Computed values

Within DD-r²SCANH with spin-orbit coupling, CsKHfCl₆ (space group No. 216) is found to have an excess of the least direct gap over the band gap by DD-r2SCANH of 0.00 eV.
Li₂HgO₂ (space group No. 139) was studied in DD-r²SCANH with spin-orbit coupling, where its excess of the least direct gap over the band gap by DD-r2SCANH equals 0.04 eV.